First-principles data

According to r²SCAN+rVV10, Sc2MnNi2Sn (space group P-3m1) (on the lattice of Sc2MnRu2Sn) has a net magnetic moment of 0.75 μB/atom.